## a free-standing (001) film of 6 cation layers cut from antipolar orthorhombic (Pbca) ZrO2, indexed on a 10.1 × 5.3 × 5.1 Å cell, bare, doped with 2 N for O and 1 O vacancy per 53 Å² cell, dopants in the outermost cation layer
LDA on r2SCAN+rVV10 geometries results
remark: the same calculation in r2SCAN+rVV10 missed its lab check; includes a lasting rearrangement of the host; the doped film is only metastable with the dopants in the middle; includes a rearrangement of a face with the dopants in the middle
segregation energy from the film's middle (negative if favorable): -0.624 eV per N